Calculated properties

Calculations on ordered Mg$_{0.4}$Cd$_{0.6}$S$_{0.4}$Se$_{0.6}$ (Cm, no. 8) with r²SCAN yield a unit-cell edge length a of 21.88 Å, a b-axis length of 4.205 Å and a unit-cell edge length c of 5.930 Å.
With HSE06, we obtain for the (110) surface of rutile MoO2 (P42/mnm) (13.9 Å film) a density of states within about 0.2 eV of the Fermi energy of 0.308 states/eV per atom.